Simulation summary

Task: estimate the r2SCAN+rVV10 result for the band of the Si-O stretch of O bonded to Ru and Si (mixed with the Si-O stretch of OH bonded to Si; one mode per cell) at the reacting site after the step O-Ru(C5H5)* + HCOOH → O-Ru(O2CH)* + CpH (earlier: RuCp2 binds at O-H and loses Cp as CpH) on α-cristobalite SiO2(101) surface with 4.9 single silanol groups per nm² (computational cell 1.6 nm² in area) (remark: such values missed their lab check in r2SCAN+rVV10; the product may have lower forms).
Answer: harmonic wavenumber 955 cm-1 and harmonic wavenumber with D in place of H 950 cm-1